First-principles data

Crystal, Symmetry, Theory, Formation enthalpy [eV atom⁻¹]
CaCu4Zn2, I4/mmm, r2SCAN+SOC, -0.13
Pd5Ag2Cu, I4/mmm, HSE06, -0.10
Mg4Pt2GaSi, P-6m2, HSE06, -0.74
Mg2ZnCu3, R-3m, LAK, -0.14
YFCl2, C2/c, rev-vdW-DF2, -3.09
Y4AsSbBi2, P2/m, PBEsol, -1.16
chalcopyrite AgAlS2, -, N12, -0.66
LuSbO4, I41/a, vdW-DF2, -2.56